DFT results

initially clean AlN(10-10) with 6.5 adsorbed HBr molecules per nm², 0.93 nm² supercell
functional: r2SCAN+rVV10
remark: from a provisional projection
mean ICOHP for H-N pairs where the added H binds to 1 N: -8.44 eV
mean H-N bond order (ICOBI) for added H bonded to 1 N: 0.80